First-principles data

According to r²SCAN, an O atom (neighbours Ga at 1.88 Å (which has 4 O), Zn at 1.98 Å (4 O), Zn at 2.05 Å (3 O), In at 2.42 Å (5 O); 2.87 Å from the defect) at an O vacancy (charge +1; the missing O was bonded to 1 In and 3 Zn; nearest metals Zn at 1.9 Å, Zn at 2.1 Å, In at 2.1 Å, Zn at 2.5 Å and Ga at 3.3 Å) in am-InGaZnO4 (remark: not checked against measurements; a learned potential made the glass; it may ionize in a larger cell; this form is never the stable one in HSE06) has an A_iso(¹⁷O) of -138 MHz, a smallest-magnitude ¹⁷O A-tensor principal component of -130 MHz, an intermediate-magnitude ¹⁷O A-tensor principal component of -130 MHz and a largest-magnitude ¹⁷O A-tensor principal component of -154 MHz.